r2SCAN+rVV10 predicts that K$_2$Sm$_2$PaSe$_6$ (C2/m, monoclinic) has an effective mass of holes at 3° to the a-axis of 41 m0.